DFT results

According to r2SCAN+rVV10, the band of the O-H stretch of weakly hydrogen-bonded OH bonded to Si (4 modes per cell) on OH-terminated α-cristobalite SiO₂(101) with 4.9 single Si-OH groups per nm² (cell covering 1.6 square nanometres) (remark: not checked against measurements) has an I_IR per cell (E ⊥ surface) of 74 km/mol.
At the DFT (PBEsol) level, the band of the symmetric N-H stretch of weakly hydrogen-bonded NH2 bonded to Si (4 modes per cell) at the reacting site before the step N-MoF5* + NH3 → N-MoF4(NH2)* + HF (earlier: MoF6 binds at N-H and loses F as HF; one surface proton had also moved) on β-Si3N4(0001) with 6.0 NH2 and 6.0 NH per nm² (1.5 nm² cell) (remark: not checked against measurements) shows an I_IR per cell (E ⊥ surface) of 19 km/mol.
At the r2SCAN+rVV10 level, the band of the in-plane vibration of H bonded to three Co (the 3rd highest in wavenumber of 4 such; one mode per cell) on Co(0001), with a full layer of H in fcc hollows (cell covering 0.8 square nanometres) (remark: not checked against measurements) shows an I_IR per cell (E ⊥ surface) of 0.0 km/mol.
At the DFT (PBEsol) level, the band of the rock of CH3 bonded to N (mixed with the antisymmetric deformation of CH3 bonded to N; the highest in wavenumber of 3 such; 3 modes per cell) at the reacting site after the step Ge-H* + Hf(NMe2)4 → Ge-Hf(NMe2)3* + HNMe2 on H-terminated Ge(100)-(2×1) (one H per dimer atom) (cell covering 1.3 square nanometres) (remark: not checked against measurements; the product may have lower forms) shows an I_IR per cell (E ⊥ surface) of 19 km/mol.
According to rev-vdW-DF2, the band of the bend of OH bonded to two Hf (mixed with the torsion of OH bonded to Hf; the 4th highest in wavenumber of 5 such; one mode per cell) at the reacting site after the step O-H* + HfI4 → O-HfI3* + HI on hydroxylated (-111) face of monoclinic-phase HfO₂ with singly coordinated OH at 2.3 nm⁻² and bridging OH at 2.3 nm⁻² (cell covering 1.3 square nanometres) (remark: not checked against measurements; the product may have lower forms) has an I_IR per cell (E ⊥ surface) of 4.1 km/mol.
At the DFT (PBEsol) level, the band of the Si-Si stretch of SiH2 bonded to two Si (mixed with the Si-Si stretch of SiH3 bonded to Si; motion of the slab's own bonds; one mode per cell) at the reacting site after the step Si2H6(g) → Si2H5* + H* (at the two atoms of one dimer (bare Si and bare Si)) on otherwise H-covered Si(001)-2×1 (2.4 nm² cell) (remark: not checked against measurements; the product may have lower forms; rough, from few k-points) shows a sum of the two in-plane components of the infrared intensity per cell of 5.3 km/mol.
At the rev-vdW-DF2 level, the band of the rock of CH3 bonded to Si (mixed with the antisymmetric Si-C stretch of CH3 bonded to Si; the 2nd highest in wavenumber of 3 such; 2 modes per cell) at the reacting site after the step O-H* + SiMe3(NMe2) → O-SiMe3* + HNMe2 on hydroxylated bixbyite In₂O₃(111) slab carrying 3.4 bridge-bonded OH per nm² (cell covering 1.8 square nanometres) (remark: not checked against measurements; the product may have lower forms) shows an I_IR per cell (E ⊥ surface) of 2.4 km/mol.
At the rev-vdW-DF2 level, the band of the in-plane vibration of H bonded to three Ru (4 modes per cell) at the reacting site after the step H2 → H* + H* (H2 dissociates at a bond to H) on clean Ru(0001) (cell covering 1.0 square nanometres) (remark: not checked against measurements; the product may have lower forms) shows an I_IR per cell (E ⊥ surface) of 0.0 km/mol.